Simulation summary

Task: estimate the r2SCAN+rVV10 result for the etch step (*O)SiF3 + ClF3(g) → *OClF2 + SiF4(g) (ClF3 breaking the last Si-O back bond; once the site has reacted with 1 HF) on α-quartz SiO2(0001) surface with 9.7 F atoms/nm² (simulation box with 1.44 nm² in-plane area) (remark: the saddle covers only a later part of the step; charges from the smooth valence density).
Answer: Bader charge of the reacting O atom at the transition state -1.31 e, Bader charge of the reacting Si atom at the transition state 3.29 e, Bader charge of the reacting Cl atom at the transition state 1.27 e and Bader charge of the reacting F atom at the transition state -0.78 e

Task: estimate the RPBE//rev-vdW-DF2 result for the surface reaction SiH3N(C(CH3)(NCH(CH3)2))(CH(CH3)2)(ads) → SiH2N(C(CH3)(NCH(CH3)2))(CH(CH3)2)(ads) + H(ads) on Co(0001) (remark: a lower, chelated state may have been missed; the path may rise further; it probably has a faster way to split; only an estimate, as no saddle converged; further bonds break past the saddle; the reactant is unbound in this method, so this means little).
Answer: activation barrier from the adsorbed reactant 0.60 eV

Task: estimate the LAK on r2SCAN geometries result for an O atom (bonded to 1 Ga and 2 Zn; 3.73 Å from the defect) at an O vacancy with one H 2.3 Å away (charge -1; as H on metal; the missing O was bonded to 3 In and 1 Ga; the metals nearest to the vacant site are In at 1.9 Å, In at 1.9 Å, Ga at 2.1 Å, In at 2.6 Å and Ga at 3.6 Å) in a-InGaZnO4 (remark: such values missed their lab check; a learned potential made the glass; it may ionize in a larger cell; metals trap two of the electrons, and in HSE06 such forms are almost never as stable as charge +1).
Answer: quadrupole coupling C_Q of ¹⁷O 2.69 MHz

Task: estimate the HSE result for Ti on Hf's site next to a vacancy of O in HfSiO4 [I41/amd] (charge -2, spin 1, about Cs symmetry, nucleus: O with 1 Si at 1.61 Å, 1 Hf at 2.06 Å and 1 Ti at 2.27 Å, 2.27 Å from the atom with the most spin, mean of 2 alike).
Answer: isotropic ¹⁷O hyperfine coupling a -1.27 MHz, axial ¹⁷O hyperfine coupling b (A∥ = a + 2b) -1.23 MHz, quadrupole coupling eQVzz/h of ¹⁷O -3.34 MHz, field-gradient asymmetry η 0.53, net spin on the atom (in its Voronoi cell) 0.029 electrons and net p spin on the atom (in its PAW sphere) 0.006 electrons

Q: What does r2SCAN ΔSCF on r2SCAN+rVV10 geometries give for an O atom (bonded to C and Si; accepting an H bond from N, accepting an H bond from O) of intact adsorbed (3-aminopropyl)triethoxysilane on amorphous Al2O3 with a surface OH density of 7.2 nm⁻² (adsorbed at an areal density of 0.45/nm²) (remark: its lab check passed, but had no case like this; one small patch, and a learned potential made the glass; the surface is metastable, as it has a lower form)?
A: The core-level O 1s binding energy (from the vacuum level of the adsorbate-free surface, calibrated to one measured line) is 537.66 eV, the core-level O 1s binding-energy shift (relative to the substrate's own line) is 1.63 eV, the initial-state part of the O 1s shift (relative to the substrate's own line) is 1.28 eV and the final-state (screening) part of the O 1s shift (relative to the substrate's own line) is 0.35 eV.

Task: estimate the RPBE//r2SCAN+rVV10 result for the reaction O-Sn(iPr)(NMe2)2* + H2O → O-Sn(iPr)(NMe2)(OH)* + HNMe2 (co-reactant's ligand exchange; following O-H* + Sn(iPr)(NMe2)3 → O-Sn(iPr)(NMe2)2* + HNMe2; the grafted Sn is bonded to one O and two OH of the surface) on hydroxylated β-Ga2O3(010) surface (5.8 terminal OH nm⁻², 5.8 bridging OH nm⁻²) (slab model with a 1.37 nm² lateral cell) (remark: not checked against measurements; other bonds change too; the reference surface relaxed to a lower form).
Answer: reaction energy (from the separated reactants to the separated products) -1.05 eV and desorption energy of the gaseous product -0.56 eV

Q: What does r2SCAN+rVV10 give for the reaction HF(g) → HF(surface, split or whole) on restructured fluorinated hexagonal La2O3(0001) bearing F, with 6.7 HF nm⁻² adsorbed (periodic surface cell, 1.20 nm² in area) (remark: not checked against measurements; a rebuilt layer, which a real surface needn't reach)?
A: The mean reaction energy (from zero up to this coverage) is -1.75 eV and the mean reaction energy (from 5.0 per nm² up to this coverage) is -1.66 eV.

Q: What does LC-ωPBE-D3(BJ)/SMD//B3LYP-D4 give for the formation of Al(OH)2(NH2)(H2O) and AlFCl(OH)(H2O) from HCl and Al(OH)2(NHAlF(OH)(H2O))(H2O) in aqueous solution (in pure water, 1 M undissociated molecules, continuum solvation only) (remark: checked against only a few measurements)?
A: The Gibbs energy of reaction at 25 °C is -64.7 kJ/mol.

Q: What does r2SCAN ΔSCF on r2SCAN+rVV10 geometries give for an O atom (in ClMoO2; bonded to Mo, and to 2 Mo of the surface) of the adsorbed product of the step MoO2Cl2 → MoO2Cl* + Cl* on Mo(110) with one threefold-site O atom per two top-layer Mo atoms (2×1 periodicity) (adsorbed at an areal density of 0.89/nm²) (remark: not checked against measurements; the product may have lower forms)?
A: The core-level O 1s binding-energy shift (relative to O bonded to Mo in gaseous MoO2Cl2, after adding the adsorbate-free surface's work function) is -2.86 eV, the initial-state part of the O 1s shift (relative to O bonded to Mo in gaseous MoO2Cl2, after adding the adsorbate-free surface's work function) is 0.16 eV and the final-state (screening) part of the O 1s shift (relative to O bonded to Mo in gaseous MoO2Cl2, after adding the adsorbate-free surface's work function) is -3.02 eV.

Task: estimate the HSE06 at r2SCAN's lattice result for the C_O-Ga_In associate in cubic In2O3 (charge +4, C1 symmetry, local vibrational mode: the 3rd highest of 3 found about its light atoms, mainly a stretch of Ga-C) (remark: its lab check passed, but had no case like this; the defect has a further local mode, which wasn't calculated).
Answer: harmonic wavenumber 818 cm-1

Task: estimate the PBE0-D3(BJ)//ωB97X-D3(BJ) result for Fe(CO)4(PF3) → Fe(CO)4 + PF3 (gas phase) (remark: not checked against measurements; the double hybrid and the other functionals disagree; a ground state's spin is unsure).
Answer: bond dissociation energy at 0 K 1.55 eV

Task: estimate the r2SCAN+rVV10 result for Ti at the coincidence interface of Cu(111) with two sheets of 2H-MoS2 (one solute atom per 1.04 nm², with MoS2 strained -0.2% and -0.2% to fit a 19:12 surface-cell match at 6.6° rotation) (remark: not checked against measurements; an idealized interface, with no sites tried inside the MoS2).
Answer: free-surface segregation energy from a substitutional site in bulk Cu (negative if bound) (solute on the Cu fracture surface) -0.12 eV

Q: What does r2SCAN with half a core hole give for an O atom (neighbours Zn at 1.89 Å (which has 4 O), Zn at 1.90 Å (4 O), In at 2.19 Å (5 O); 3.12 Å from the defect) at an O vacancy (charge 0; the missing O was bonded to 2 In and 2 Zn; nearest metals Zn at 1.5 Å, Zn at 1.6 Å, In at 2.3 Å, In at 2.6 Å and Zn at 2.9 Å) in In-Zn-O in the amorphous phase (In:Zn at. ratio 1:2) (remark: such values missed their lab check; a learned potential made the glass)?
A: The shift of the onset of the O K-edge absorption (relative to the same atom without the defect) is -0.47 eV and the shift of the centroid of the O K-edge absorption (relative to the same atom without the defect) is 0.06 eV.

Task: estimate the HSE result for the Hf_Al defect in wurtzite AlN (charge 0, spin 1/2, about Cs symmetry, nucleus: N with 3 Al at 1.87 to 1.90 Å and 1 Hf at 2.10 Å, 2.1 Å from the atom with the most spin) (remark: rough, as it's sensitive to the k-mesh).
Answer: principal ¹⁴N hyperfine value (smallest in size) 3.09 MHz, principal ¹⁴N hyperfine value (middle in size) 3.32 MHz, principal ¹⁴N hyperfine value (largest in size) 7.18 MHz and core-polarization part of the isotropic ¹⁴N hyperfine coupling -0.69 MHz

Task: estimate the r2SCAN on r2SCAN+rVV10 geometries result for a Si atom (bonded to Cl and Si, and to Al of the surface) of intact adsorbed Si2Cl6 on bare Al(111) (coverage 0.91 per nm²) (remark: partly dissociated, with a bond stretched by over 18%; at best metastable, as a reacted form is lower).
Answer: Bader charge of Si (ground state) 0.81 e, Bader charge of Si (with the core hole, counting its charge) 0.19 e and adsorbate's gain of Bader electrons with the core hole (which overstates the charge transfer) 0.71

Q: What does r2SCAN+rVV10 give for the reaction 1/2 F2(g) → F(surface) on rearranged form of bare C54-TiSi2(001), after adsorbing 30.6 F per nm² (1.57 nm² cell) (remark: not checked against measurements; a rebuilt layer, which a real surface needn't reach)?
A: The mean reaction energy (from zero up to this coverage) is -4.25 eV and the mean reaction energy (from 23.0 per nm² up to this coverage) is -4.05 eV.

Q: What does optB88-vdW//rev-vdW-DF2 give for AlH3(N(CH3)3) adsorbed on Al/Ru-terminated RuAl(110) (remark: the same calculation in rev-vdW-DF2 missed its lab check)?
A: The adsorption energy (negative if bound) is -3.58 eV and the formation energy (against Al(s), CH4(g), NH3(g) and H2(g)) is -1.19 eV.

Task: estimate the optB88-vdW//rev-vdW-DF2 result for atomic I adsorbed on Rh(111) precovered with 2.5 Me-amd per nm² (1.57 nm² cell, Me-amd: N,N'-dimethylacetamidinate) (remark: the same calculation in rev-vdW-DF2 missed its lab check on clean surfaces; the clean surface's cell may differ in width).
Answer: change in adsorption energy from the clean surface (positive if weaker) -0.08 eV

Q: What does rev-vdW-DF2//r2SCAN+rVV10 give for the reaction SiH4(g) → SiH3* + H* (dissociative adsorption) at two atoms of one trimer (bare As and bare As) on bare (111)B face of GaAs reconstructed with 2×2 periodicity (slab model with a 1.66 nm² lateral cell) (remark: r2SCAN+rVV10 missed its lab check on barriers; a lower path may exist)?
A: The activation barrier (from the adsorbed state) is 1.91 eV, the transition-state energy (relative to the separated reactants) is 1.67 eV and the overall barrier (largest rise from any state to a later one) is 1.91 eV.

Task: estimate the r2SCAN+rVV10 result for the ligand transfer F* + HBr → Br* + HF, which hands Br to a top Si atom (originally bonded to 3 N and 1 F) on (0001) surface of β-Si3N4 covered with 6.0 F/nm² and 6.0 NH/nm² (periodic surface cell, 1.50 nm² in area) (remark: not checked against measurements).
Answer: adsorption energy before reaction (negative if bound) -0.25 eV, reaction energy (from the separated reactants to the separated products) 0.73 eV, reaction energy (from the separated reactants to the adsorbed products, before desorption) 0.45 eV and desorption energy of the gaseous product 0.29 eV

Q: What does transition-state theory with Eckart tunneling on ωB97M-V//ωB97X-D3(BJ) give for the gas-phase insertion NiCl2 + SiF2 → Ni(SiClF2)Cl (remark: this method missed its lab check on rates; in ωB97M-V at 300 °C it's limited by collisions, so only an upper bound; needs a change of spin, so may be far slower; overstated, as the saddle lies below the reactants; may be far slower at low pressure)?
A: The log10 of the rate constant in cm³ molecule⁻¹ s⁻¹ (100 °C, triplet path, high-pressure limit) is -9.5, the log10 of the rate constant in cm³ molecule⁻¹ s⁻¹ (200 °C, triplet path, high-pressure limit) is -9.4, the log10 of the rate constant in cm³ molecule⁻¹ s⁻¹ (300 °C, triplet path, high-pressure limit) is -9.4 and the log10 of the rate constant in cm³ molecule⁻¹ s⁻¹ (400 °C, triplet path, high-pressure limit) is -9.4.

Task: estimate the GGA-PBEsol result for a single Bi adatom at a close-packed step of V(110) (remark: the same calculation in r2SCAN+rVV10 missed its lab check on barriers; the adatom is metastable, as it's lower once it enters or rearranges the surface; a lower route may have been missed).
Answer: barrier for descending the step by exchange, from its upper edge 0.400 eV

Task: estimate the r²SCAN result for the Mg_Hf-Ta_Hf associate in m-HfO2 (defect charge of -1).
Answer: Bader charge of O (one atom 1.2 Å from the defect's centre) -1.27 e, Bader charge of O (one atom 1.3 Å from the defect's centre) -1.24 e, Bader charge of O (one atom 2.4 Å from the defect's centre) -1.25 e, Bader charge of O (one atom 2.5 Å from the defect's centre) -1.32 e, Bader charge of O (mean over 2 atoms 2.7 Å from the defect's centre) -1.35 e and Bader charge of O (mean over 2 atoms 3.1 Å from the defect's centre) -1.36 e

Q: What does G0W0 from r2SCAN + r2SCAN relaxation energies give for the Re_Al defect in rhombohedral perovskite AlLaO3 (remark: spin-orbit coupling matters here, and is left out; less sure for a partly filled d or f shell; r2SCAN misplaces the host's 4f levels; the host's gap may be too narrow; not converged with the cell's size; not checked against measurements)?
A: The transition level above valence band (+4/+3) is 1.45 eV and the transition level above valence band (-1/-2) is 5.25 eV.

Q: What does r2SCAN+rVV10 give for a short-circuited RuAl(110)/Hf0.5Zr0.5O2(001)/RuAl(110) capacitor with a ferroelectric Pca2_1 film (film 8 cation planes thick, ordered alloy, RuAl (CsCl type) coherently strained to the film, abrupt single-domain model, polarization relative to cubic fluorite, top interface with 1/2 H added per outermost cation, polarized away from the top interface) (remark: not checked against measurements)?
A: The shift of the top interface's electron barrier from the stoichiometric interface's is -0.16 eV.

Task: estimate the PBEsol on r2SCAN geometries result for the Bi_C defect in molybdenum carbide (MoC) [P-6m2] (chemical-potential range limited by precipitation of the pure elements or by vacancies forming spontaneously, without other compounds as competing phases) (remark: not checked against measurements).
Answer: solution energy (Mo-rich, Bi from bulk Bi) 9.39 eV and solution energy (C-rich, Bi from bulk Bi) 9.84 eV

Task: estimate the r²SCAN result for an In atom (bonded to 6 O; 2.79 Å from the defect) at interstitial H (charge -1; as a hydroxyl; nearest metals Ga at 2.4 Å, In at 2.6 Å, In at 2.7 Å, In at 2.8 Å and In at 2.9 Å) in In-Ga-O in the amorphous phase (In:Ga at. ratio 3:1) (remark: such values missed their lab check, which had only other elements; a learned potential made the glass; metals trap two of the electrons, and in HSE06 such forms are almost never as stable as charge +1; includes a lasting rearrangement of the glass).
Answer: quadrupole coupling C_Q of ¹¹⁵In 144 MHz and field-gradient asymmetry η 0.40

Q: What does optB86b-vdW on r2SCAN geometries give for the Ti_Ru defect in ruthenium silicide (RuSi) [Pm-3m] (remark: not checked against measurements)?
A: The solution energy (against bulk Ti and bulk Ru) is 1.13 eV.

Q: What does r²SCAN give for an O atom (bonded to 3 Ga; 2.69 Å from the defect) at an O vacancy holding one H (charge +1; as H on metal; the missing O was bonded to 3 Ga; nearest metals Ga at 1.8 Å, Ga at 2.0 Å, Ga at 2.1 Å, Ga at 3.1 Å and Ga at 3.6 Å) in In-Ga-O in the amorphous phase (In:Ga at. ratio 1:5) (remark: not checked against measurements; a learned potential made the glass; without the cell's charged background, about 0.2 eV higher per unit of positive charge; with the core hole its sign may differ)?
A: The initial-state O 1s binding-energy shift (relative to its element's mean in the defect-free film) is -0.25 eV and the initial-state O 1s binding-energy shift (relative to the same atom without the defect) is -0.11 eV.

Q: What does r2SCAN with HSE06 band edges give for Pt on Ga's site in luzonite Ga3AlAs4 [P-43m] (an ordered alloy, in the growth that favours it most, with chemical potentials relative to the elements of -1.24 eV for Pt and -0.64 eV for Ga) (remark: not checked against measurements)?
A: The formation energy with Fermi level in mid gap is 2.64 eV.

Q: What does PBEsol + Boltzmann transport give for lutetium aluminum silicide (LuAlSi) [Cmcm] (remark: the same calculation in r2SCAN missed its lab check)?
A: The phonon-limited resistivity at 673 K (along a) is 27.9 μΩ cm, the phonon-limited resistivity at 673 K (along b) is 64.5 μΩ cm, the phonon-limited resistivity at 673 K (along c) is 35.4 μΩ cm and the phonon-limited resistivity at 673 K (averaged over directions) is 37.7 μΩ cm.

Q: What does r2SCAN ΔSCF on r2SCAN+rVV10 geometries give for an O atom (in a molecule with no bond to the surface; bonded to C; accepting 2 H bonds from O) of intact adsorbed benzaldehyde on Si(100)-(2×1), with one OH and one H on each dimer, and every OH on the same side of the row (coverage 0.85 per nm²) (remark: its lab check passed, but had no case like this; the surface is metastable, as it has a lower form; at best metastable, as a reacted form is lower; less sure, as electrons probably drifted into a level that the hole pulls down)?
A: The core-level O 1s binding energy (from the vacuum level of the adsorbate-free surface, calibrated to one measured line) is 537.28 eV.